amorphous InGaZnO4 of low density (5.24 g/cm³), H atom (of a hydroxyl; nearest O at 0.982 and 1.77 Å; its O has In at 2.20 Å (which has 6 O), In at 2.22 Å (6 O), In at 2.22 Å (6 O)) at interstitial H (charge +1; as a hydroxyl; nearest metals Zn at 2.4 Å, Zn at 2.4 Å, In at 2.7 Å, In at 2.7 Å and In at 2.7 Å)
functional: LAK on r²SCAN geometries
remark: such values missed their lab check, which had only other elements; a learned potential made the glass
²H quadrupole coupling constant C_Q: 0.232 MHz
asymmetry parameter η of the electric field gradient tensor: 0.05